Calculations on AgZrRuRh (F-43m) with r2SCAN-L yield a density of states within about 0.2 eV of the Fermi level of 1.107 states/eV per atom and a mean Fermi velocity of 2.598 10⁵ m/s.
Calculations on trigonal Ta2TiWC2 (P3m1, #156) with MS-B86bl yield a calculated band gap of 0.00 eV.
With optB88-vdW, we obtain for monoclinic Pb5SnS2Te4 (Pm, #6) (-3.6% biaxial strain in the (100) plane, other dimensions held) a calculated band gap of 0.22 eV.
With GGA-PBEsol, we obtain for monoclinic Na2HfBr6 (C2/m, #12) a static dielectric constant of 8.9.
With r2SCAN+D4, we obtain for tetragonal Al5P2AsN2 (I-4m2, #119) (at 3 GPa) a lowest optical phonon at the zone centre (negative if imaginary) of 82.04 cm⁻¹, a mean electronic relative permittivity of 7.087 and a long-wavelength refractive index (mean over directions) of 2.662.
Calculations on SrAuSi (Pmma) with optPBE-vdW (remark: doubtful: it includes the strain energy of another functional's geometry) yield a formation energy of -0.62 eV/atom.
With mBEEF, we obtain for MgNb2Ni3 (P4/mmm) a density of states within about 0.2 eV of the Fermi level of 0.673 states/eV per atom.
With AM05, we obtain for tetragonal Sb3Al2N5 (I-4m2, #119) a calculated band gap of 0.00 eV.
Calculations on Li2ClI (I-42d) (+3% biaxial strain in the (001) plane, other dimensions held) with PET-OMat-S+D3(BJ) (machine-learned potential) yield an energy relative to the unstrained cell of 6.071 meV/atom and a mean in-plane stress, positive in tension of 1.242 GPa.
Calculations on MgCrO2 (P4/mmm) with GGA-PBEsol (remark: not the ground state) yield a formation energy of -1.92 eV/atom.
With HSE06+D3(BJ), we obtain for CaBr2 (R-3m) (on the lattice of CaCl2) a calculated smallest direct gap of 5.899 eV.
Calculations on orthorhombic Ga3AlP3N (Pmm2, #25) with GGA-PBEsol yield a density of states within about 0.4 eV of the Fermi level of 0.024 states/eV per atom and a highest zone-centre vibration of the computed cell of 519.5 cm⁻¹.